Calculated properties

ordered Ba0.5Sr0.5FCl in Imma
functional: DFT-PBEsol
remark: doubtful: it includes the strain energy of another functional's geometry
mixing enthalpy with respect to P4/nmm SrFCl and P4/nmm BaFCl: 11.63 meV/atom